Simulation summary

Task: estimate the HSE06 on r2SCAN geometries result for an O atom (bonded to 2 In and 1 Ga; 2.50 Å from the defect) at interstitial H (charge +1; as a hydroxyl; nearest metals Zn at 2.4 Å, In at 2.6 Å, In at 2.7 Å, Zn at 2.9 Å and Zn at 3.0 Å) in amorphous oxide with a metal composition of In:Ga:Zn = 1:1:2 (remark: such values missed their lab check; a learned potential made the glass).
Answer: quadrupole coupling C_Q of ¹⁷O 4.76 MHz

Task: estimate the HSE06 on r2SCAN geometries result for an O atom (bonded to 1 In and 3 Zn; 3.43 Å from the defect) at interstitial H (charge +1; as a hydroxyl; nearest metals Zn at 2.5 Å, Zn at 2.5 Å, In at 2.6 Å, Zn at 2.9 Å and Zn at 2.9 Å) in In-Zn-O in the amorphous phase (In:Zn at. ratio 1:1) (remark: such values missed their lab check; a learned potential made the glass).
Answer: quadrupole coupling C_Q of ¹⁷O 3.31 MHz

Task: estimate the DFT-r2SCAN result for an O atom (bonded to 2 In and 2 Zn; to 2 In and 1 Zn without the defect; 3.02 Å from the defect) at interstitial H (charge -1; as a hydroxyl; nearest metals Zn at 2.5 Å, Zn at 2.5 Å, In at 2.7 Å, Ga at 2.7 Å and Zn at 3.2 Å) in amorphous oxide with a metal composition of In:Ga:Zn = 2:1:3 (remark: such values missed their lab check; a learned potential made the glass; it may ionize in a larger cell; metals trap two of the electrons, and in HSE06 such forms are almost never as stable as charge +1).
Answer: quadrupole coupling C_Q of ¹⁷O 2.82 MHz and field-gradient asymmetry η 0.46

Q: What does HSE06 on r2SCAN geometries give for an O atom (bonded to 1 Ga and 3 Zn; 3.07 Å from the defect) at interstitial H (charge -1; as H on metal; nearest metals Zn at 1.6 Å, Ga at 1.7 Å, Ga at 3.0 Å, Ga at 3.1 Å and Ga at 3.6 Å) in Ga-Zn-O in the amorphous phase (Ga:Zn at. ratio 5:1) (remark: such values missed their lab check; a learned potential made the glass; usually not the lowest form at this charge)?
A: The quadrupole coupling C_Q of ¹⁷O is -4.16 MHz.

Task: estimate the DFT-r2SCAN result for an O atom (bonded to 1 In and 2 Ga; 2.91 Å from the defect) at an O vacancy (charge 0; the missing O was bonded to 2 Ga and 1 Zn; nearest metals Ga at 1.6 Å, Ga at 1.9 Å, Zn at 2.6 Å, Ga at 3.0 Å and Ga at 3.1 Å) in amorphous oxide with a metal composition of In:Ga:Zn = 1:2:1 (remark: such values missed their lab check; a learned potential made the glass).
Answer: quadrupole coupling C_Q of ¹⁷O 3.95 MHz and field-gradient asymmetry η 0.82

Task: estimate the LAK on r2SCAN geometries result for an O atom (bonded to 3 Ga; 3.01 Å from the defect) at an O vacancy (charge 0; the missing O was bonded to 1 Ga and 2 Zn; nearest metals Zn at 1.3 Å, Ga at 1.6 Å, Zn at 1.7 Å, Zn at 3.4 Å and Ga at 3.5 Å) in amorphous Ga-Zn oxide (Ga:Zn = 1:2) (remark: such values missed their lab check; a learned potential made the glass).
Answer: quadrupole coupling C_Q of ¹⁷O 5.36 MHz

Q: What does HSE06 on r2SCAN geometries give for an O atom (bonded to 3 In and 1 Ga at 2.04 to 2.36 Å) in amorphous InGaZnO4 (cooled at 3 K/ps) (defect-free, quenched sample 6) (remark: such values missed their lab check; a learned potential made the glass)?
A: The quadrupole coupling C_Q of ¹⁷O is 1.42 MHz.

Q: What does HSE06 on r2SCAN geometries give for an O atom (bonded to 3 Ga and 1 Zn; 2.84 Å from the defect) at interstitial H (charge +1; as a hydroxyl; nearest metals Zn at 2.5 Å, Ga at 2.6 Å, In at 2.6 Å, Ga at 2.8 Å and Ga at 2.8 Å) in amorphous oxide with a metal composition of In:Ga:Zn = 1:4:1 (remark: such values missed their lab check; a learned potential made the glass; includes a lasting rearrangement of the glass)?
A: The quadrupole coupling C_Q of ¹⁷O is 2.11 MHz.

Q: What does DFT-r2SCAN give for an O atom (bonded to 1 In and 2 Ga; 3.91 Å from the defect) at an O vacancy (charge +2; the missing O was bonded to 3 Ga; nearest metals Ga at 2.0 Å, Ga at 2.1 Å, Ga at 2.2 Å, In at 3.2 Å and Ga at 3.7 Å) in In-Ga-O in the amorphous phase (In:Ga at. ratio 1:2) (remark: such values missed their lab check; a learned potential made the glass; includes a lasting rearrangement of the glass)?
A: The quadrupole coupling C_Q of ¹⁷O is 5.35 MHz and the field-gradient asymmetry η is 0.10.

Q: What does HSE06 on r2SCAN geometries give for an O atom (bonded to 3 Ga; 2.43 Å from the defect) at an O vacancy holding two H (charge 0; as two H on metals; the missing O was bonded to 2 Ga and 1 Zn; nearest metals Ga at 1.7 Å, Zn at 1.8 Å, Ga at 2.1 Å, Ga at 3.0 Å and Ga at 3.3 Å) in Ga-Zn-O in the amorphous phase (Ga:Zn at. ratio 2:1) (remark: such values missed their lab check; a learned potential made the glass)?
A: The quadrupole coupling C_Q of ¹⁷O is -3.18 MHz.

Task: estimate the HSE06 on r2SCAN geometries result for an O atom (bonded to 1 In, 1 Ga and 1 Zn; 2.71 Å from the defect) at an O vacancy (charge +2; the missing O was bonded to 2 Ga and 1 Zn; nearest metals Ga at 1.8 Å, Zn at 1.9 Å, Ga at 2.7 Å, Ga at 2.7 Å and Ga at 3.4 Å) in amorphous oxide with a metal composition of In:Ga:Zn = 2:1:1 (remark: such values missed their lab check; a learned potential made the glass).
Answer: quadrupole coupling C_Q of ¹⁷O 5.22 MHz

Q: What does HSE06 on r2SCAN geometries give for an O atom (bonded to 2 Ga and 1 Zn; 3.02 Å from the defect) at an O vacancy holding one H (charge +1; as H on metal; the missing O was bonded to 1 Ga and 2 Zn; nearest metals Ga at 1.7 Å, Zn at 1.9 Å, Zn at 2.1 Å, Ga at 3.2 Å and Zn at 3.2 Å) in Ga-Zn-O in the amorphous phase (Ga:Zn at. ratio 1:5) (remark: such values missed their lab check; a learned potential made the glass)?
A: The quadrupole coupling C_Q of ¹⁷O is 4.62 MHz.